Task: estimate the RPBE//rev-vdW-DF2 result for the decomposition of surface-bound C₂H₂ to surface-bound CHC and hydrogen adatom on Mo(321) (remark: not checked against measurements).
Answer: energy change of the surface reaction, each species adsorbed on its own -0.19 eV

Q: What does r²SCAN+rVV10 give for the reaction [S]* + HfCp2Me2 → Me* + [S]Hf(C5H5)2Me* (HfCp2Me2 = bis(cyclopentadienyl)dimethylhafnium) at a full inhibitor layer of butanethiol (bound by BuSH → C4H9* + S* + ½ H2; 2.7 per nm²) on bare W(110) surface (surface cell area 1.48 nm²) (remark: not checked against measurements; the separated products may be too high)?
A: The ΔE_rxn (separated reactants → separated products) is 3.70 eV.

Q: What does ωB97M-V//r²SCAN+rVV10 give for the etch step *Hf + *OH + HCl(g) → *Hf-Cl + H2O(g) (HCl turning OH into H2O) on aminated (001) surface of monoclinic HfO₂, with 3.8 bridging NH₂ and 3.8 bridging OH per nm² (1.06 nm² supercell) (remark: not checked against measurements; other bonds change too; the surface is metastable, as it has a lower form)?
A: The ΔE_rxn (separated reactants → separated products) is 0.83 eV, the reaction energy to the adsorbed products, referenced to the separated reactants, excluding desorption is -1.45 eV and the desorption energy of the product molecule is 2.28 eV.

Q: What does optB88-vdW//rev-vdW-DF2 give for surface decomposition of CH₃CHCH* to CH₂CHCH* + H* on the Si termination of TiSi₂(111) in the C54 phase (remark: not checked against measurements)?
A: The energy change of the surface reaction, each species adsorbed on its own is 0.15 eV.